| compound | case | functional | remark | result |
|---|---|---|---|---|
| adsorbed CH₂CH on Si-terminated TaSi₂(101̄2) | - | RPBE//rev-vdW-DF2 | the same calculation in rev-vdW-DF2 missed its lab check | formation energy (reference species: CH₄(g), H₂(g)) 2.25 eV |
| star-C4 adsorbed on Si-terminated IrSi(011) (axes b < a < c) | star-C4: three bare carbon atoms around a fourth | RPBE//rev-vdW-DF2 | the same calculation in rev-vdW-DF2 missed its lab check | formation energy (reference species: CH₄(g), H₂(g)) 10.04 eV |
| AlH₃Cl/W(110) | - | optB88-vdW//rev-vdW-DF2 | the same calculation in rev-vdW-DF2 missed its lab check | formation energy w.r.t. Al(s) + HCl(g) + H₂(g) -4.15 eV |
| CCHCHCCHC(C)O/Rh(211) | - | optB88-vdW//rev-vdW-DF2 | the same calculation in rev-vdW-DF2 missed its lab check | formation energy (gas-phase references: CH₄, H₂O, H₂) 7.63 eV |
| Me-amd adsorbed on Al/Ni-terminated NiAl(110) precovered with 4.9 CN per nm² | 1.64 nm² cell, Me-amd: N,N'-dimethylacetamidinate | rev-vdW-DF2 | this method missed its lab check on clean surfaces | formation energy (gas-phase references: CH₄, NH₃, H₂) 2.79 eV |
| SiF2CH3 adsorbed on Si-terminated C54-TiSi2(111) | - | optB88-vdW//rev-vdW-DF2 | the same calculation in rev-vdW-DF2 missed its lab check | E_f (vs. CH₄(g), SiH₄(g), HF(g), H₂(g)) -2.92 eV |
| O interstitial near the amorphous HfO₂/amorphous In₃GaZn₂O₈ interface | 5.8 Å into the amorphous In3GaZn2O8 from interface 2, bonded to 1 O at charge +2, bonded to 1 Ga + 2 In + 1 Zn at charge -2, Fermi level at the VBM of amorphous In3GaZn2O8, against O2 molecules | r2SCAN | one site in one model; includes a wider rearrangement of the stack; the defect moves or rebonds away from this site; not converged with the cell's size; not checked against measurements | ΔH_f (q = +2) 1.18 eV |
| SiHN(C(CH₃)(NCH(CH₃)₂))(CH(CH₃)₂) on Cu(111) | - | RPBE//rev-vdW-DF2 | the same calculation in rev-vdW-DF2 missed its lab check | E_f (vs. CH₄(g), NH₃(g), SiH₄(g), H₂(g)) 9.05 eV |